Computed values

Formula	Symmetry	Case	Method	Remark	Result	measured
Ge2SrZn2	No. 164	in the SrSn2Ge2 lattice	SG4	-	density of states within about 0.2 eV of the Fermi level 0.606 states/eV per atom	-
CuMo2Pt	No. 25	-	BEEF-vdW	-	density of states within about 0.2 eV of the Fermi level 0.627 states/eV per atom; mean Fermi velocity 3.765 10⁵ m/s	-
Co2GeNiSi	No. 187	under 12 GPa	revTPSS	-	density of states within about 0.2 eV of the Fermi level 0.816 states/eV per atom	-
Ir2Si	No. 189	-	SG4	-	density of states within about 0.2 eV of the Fermi level 0.873 states/eV per atom	-
1T-Se2Ti	-	+2.4% [1-100] uniaxial strain, lateral dimensions fixed	vdW-DF3-opt1	-	density of states within about 0.2 eV of the Fermi level 0.333 states/eV per atom; mean Fermi velocity 3.556 10⁵ m/s; energy relative to the unstrained cell 4.031 meV/atom; uniaxial stress, positive in tension 2.702 GPa	-
BGaTi	No. 187	+1% equibiaxial strain in (0001), other strain components zero	OFR2	-	density of states within about 0.2 eV of the Fermi level 0.167 states/eV per atom; mean Fermi velocity 3.090 10⁵ m/s; energy relative to the unstrained cell 3.208 meV/atom; mean in-plane stress, positive in tension 4.683 GPa	-
N2ScZr	No. 123	-	HISS	-	density of states within about 0.2 eV of the Fermi level 0.175 states/eV per atom; mean Fermi velocity 10.92 10⁵ m/s	-
CuInY2	No. 225	-	WC	-	density of states within about 0.2 eV of the Fermi level 0.844 states/eV per atom; mean Fermi velocity 2.283 10⁵ m/s	-
Hf2Ge	I4/mcm	+1% uniaxial strain along [110]	DFT (LDA)	-	density of states within about 0.2 eV of the Fermi level 0.393 states/eV per atom; energy relative to the unstrained cell 1.237 meV/atom; uniaxial stress, positive in tension 2.176 GPa	-
AuCuPd	No. 107	in the PdAuAg lattice	DFT-HSE06	-	density of states within about 0.2 eV of the Fermi level 0.323 states/eV per atom; mean Fermi velocity 9.351 10⁵ m/s	-
AlC2MgTi4	No. 187	in the MgV4AlC2 lattice	DFT-HSE06	-	density of states within about 0.2 eV of the Fermi level 0.354 states/eV per atom	-
AlNi2Pd	No. 123	uniaxially strained by -1% along [001]	DFT-r2SCAN	-	density of states within about 0.2 eV of the Fermi level 0.601 states/eV per atom; mean Fermi velocity 3.288 10⁵ m/s; spin polarisation near the Fermi level -64.65 %; largest spin moment on one atom 0.444 μB; energy relative to the unstrained cell 0.562 meV/atom; uniaxial stress, positive in tension -1.483 GPa	-
HfWAu8	Cmmm	-	r2SCAN+rVV10	-	density of states within about 0.2 eV of the Fermi level 0.466 states/eV per atom	-
RuCd2	P4/mmm	-	DFT-PBEsol	doubtful	density of states within about 0.2 eV of the Fermi level 0.818 states/eV per atom; mean Fermi velocity 3.773 10⁵ m/s; spin polarisation near the Fermi level 9.71 %	-
Ag2AuCo	No. 160	-	DFT-PBEsol	-	density of states within about 0.2 eV of the Fermi level 0.798 states/eV per atom; mean Fermi velocity 3.853 10⁵ m/s; spin polarisation near the Fermi level -65.56 %; largest spin moment on one atom 1.806 μB	-
AsCa2Sb2	No. 71	-	DFT-PBEsol	-	density of states within about 0.2 eV of the Fermi level 0.277 states/eV per atom	-
VWRhAu	Pmmm	-	HSE12	-	density of states within about 0.2 eV of the Fermi level 0.414 states/eV per atom; mean Fermi velocity 5.659 10⁵ m/s; shear modulus (Hill average) 135.3 GPa; Young's modulus (Hill average) 348.2 GPa; Poisson's ratio (Hill average) 0.286; longitudinal speed of sound in a polycrystal 5.440 km/s	-
ordered Zr0.5Ti0.5NiGe2	No. 99	under 15 GPa	rev-vdW-DF2	-	density of states within about 0.2 eV of the Fermi level 0.648 states/eV per atom	-
NiSbTe	No. 31	-	HSEsol	-	density of states within about 0.2 eV of the Fermi level 0.408 states/eV per atom	-
GeOSc3	No. 221	-	DFT-HSE06	-	density of states within about 0.2 eV of the Fermi level 0.790 states/eV per atom	-
Ag2BaInMg	No. 119	-	HISS	-	density of states within about 0.2 eV of the Fermi level 0.453 states/eV per atom	-
As4B2In3N	No. 160	-	optB86b-vdW	-	density of states within about 0.2 eV of the Fermi level 0.181 states/eV per atom	-
ordered Hf0.5Ti0.5Ru	No. 225	+2.4% biaxial strain parallel to (001)	DFT-r2SCAN	-	density of states within about 0.2 eV of the Fermi level 0.198 states/eV per atom; mean Fermi velocity 4.669 10⁵ m/s; energy relative to the unstrained cell 25.76 meV/atom; mean in-plane stress, positive in tension 10.60 GPa	-
Ru3Zn	No. 187	-1% biaxial strain parallel to (10-10)	r2SCAN+SOC	-	density of states within about 0.2 eV of the Fermi level 0.562 states/eV per atom; mean Fermi velocity 5.162 10⁵ m/s	-
CNbSnZr	No. 164	-	r2SCAN+D3(BJ)-ATM	-	density of states within about 0.2 eV of the Fermi level 0.376 states/eV per atom	-
AuSb	No. 194	-	LDA (VWN)	-	density of states within about 0.2 eV of the Fermi level 0.401 states/eV per atom; mean Fermi velocity 8.509 10⁵ m/s	-
Mo4Nb3Ti2	No. 164	in the Nb3W2Mo4 lattice	HSE12	doubtful	density of states within about 0.2 eV of the Fermi level 0.779 states/eV per atom	-
LaFe2Ge2	I4/mmm	-	HSE12	-	density of states within about 0.2 eV of the Fermi level 0.275 states/eV per atom	-
MoTaAlC	P-6m2	-	LAK	-	density of states within about 0.2 eV of the Fermi level 0.385 states/eV per atom	-
V3Cu5	Amm2	-	r2SCAN+D3(BJ)	doubtful	density of states within about 0.2 eV of the Fermi level 0.589 states/eV per atom; spin polarisation near the Fermi level 2.46 %; largest spin moment on one atom 2.076 μB	-
A15 Fe	Pm-3n	-	WC	-	density of states within about 0.2 eV of the Fermi level 1.189 states/eV per atom; spin polarisation near the Fermi level -5.13 %; largest spin moment on one atom 2.306 μB	Fe (γ, Fm-3m): ordered moment = 0.7 μB (for Fe, neutron diffraction)
CCuV2	No. 160	-	DFT-PBEsol	-	density of states within about 0.2 eV of the Fermi level 0.903 states/eV per atom; mean Fermi velocity 2.372 10⁵ m/s; shear modulus (Hill average) 58.88 GPa; Young's modulus (Hill average) 159.8 GPa; elastic constant C11 300.1 GPa; elastic constant C12 141.4 GPa	-